Calculated properties

formula	space group	case	functional	remark	result	experiment
hexagonal AgSn	P6_3/mmc	-	DFT-r2SCAN	-	cell volume per atom 23.1 Å^3/atom	-
hexagonal Ir3GaGe2	P6/mmm	on the lattice of Co3GaGe2	DFT-PBEsol	-	average nearest-neighbor distance ⟨dNN⟩ 2.390 Å; mean Ir-site bond distance (CN = 10) 2.436 Å	-
tetragonal Pb4GeSe2Te3	I4mm	-	DFT-HSE06	-	heat of formation -0.40 eV/atom	-
monoclinic Mg2ZnSn3O6	Cm	-	DFT-PBEsol	-	heat of formation -1.73 eV/atom	-
hexagonal gallium(III) selenide	P6_1	+1% biaxial strain in the (10-10) plane	DFT-PBEsol	-	harmonic mean of the directional hole effective masses 0.430 m0; strain energy Es 0.974 meV per atom; average in-plane normal stress (+ tensile, − compressive) 0.777 GPa	-
orthorhombic Ca2AsN3	Cmc2_1	-	DFT-PBEsol	doubtful	electron effective mass m* 0.40 m0	-
cubic hafnium oxysulfide	P2_13	+1.5% uniaxial strain along [001]	DFT-PBEsol	-	static dielectric constant κ 16.2	-
monoclinic CsRb2Co3F9	C2	-	PBE+U	-	heat of formation -2.63 eV/atom	-
orthorhombic Sc2AgLi	Cmcm	on the lattice of Sc2AgZn	DFT-r2SCAN	-	near-Fermi-level density of states (DOS, window half-width ≈ 0.2 eV) 0.896 states/eV per atom	-
monoclinic Pt3NiGe4	Pm	-	DFT-PBEsol	-	heat of formation -0.47 eV/atom	-
Gd2S3-type yttrium oxide	Pnma	-	DFT-r2SCAN	-	calculated energy gap 3.30 eV	Y2O3 (Ia-3): band gap = 5.6 eV (approximate)
BaSrZn4O6	C2/m	-	DFT-HSE06	-	calculated minimum direct band gap 2.869 eV	-
orthorhombic TiNb6In	Amm2	at 6 GPa	DFT-r2SCAN	-	near-Fermi-level density of states (DOS, window half-width ≈ 0.2 eV) 0.872 states/eV per atom	-
rhombohedral Fe2Co2Ga	R-3m	-	PET-OMat-S (machine-learned potential)	-	stiffness matrix element C44 67.13 GPa; VRH Poisson's ratio 0.302; longitudinal sound speed in the polycrystalline material 5.607 km s⁻¹; aggregate shear-wave velocity VS 2.986 km s⁻¹; Debye temperature from elastic constants 436.6 K	-
monoclinic AgCd2AlSe4	Cm	-	DFT-PBEsol	-	cell volume per atom 26.2 Å^3/atom	-
monoclinic WMo6	C2/m	+1.6% biaxial strain in the (001) plane	DFT-r2SCAN	-	near-Fermi-level density of states (DOS, window half-width ≈ 0.2 eV) 0.587 states/eV per atom; strain energy Es 10.56 meV per atom; average in-plane normal stress (+ tensile, − compressive) 6.735 GPa	-